compound  symmetry  system  theory  remark  result
Zr  P6₃/mmc  interstitial fluorine (Fᵢ) diffusion, at the highest-energy saddle point for 3D diffusion, F coordinated by 4 Zr  DFT-r2SCAN  -  lower vibrational energy ħω of F perpendicular to the migration path (host atoms fixed) 49 meV; energy ħω of the higher of the two F modes transverse to the diffusion path (frozen lattice) 50 meV
CW  P-6m2  interstitial fluorine (Fᵢ) diffusion, F kicks out C and occupies its site en route, highest-energy saddle for three-dimensional diffusion, (4 W + 3 C)-coordinated F, host C displaced off-site  DFT-r2SCAN  -  lower vibrational energy ħω of F perpendicular to the migration path (host atoms fixed) 62 meV; energy ħω of the higher of the two F modes transverse to the diffusion path (frozen lattice) 93 meV
Ta5N6  P63/mcm  F trapped at a vacancy of N, F next to 4 Ta and 4 N  DFT-r2SCAN  the real crystal is probably full of vacancies, unlike this ideal one  energy quantum of the softest of the three localised fluorine vibrations with the host held fixed 29 meV; intermediate ħω of the three localized F modes in a rigid host lattice 30 meV; highest of the three localised-mode energies of fluorine (frozen host) 48 meV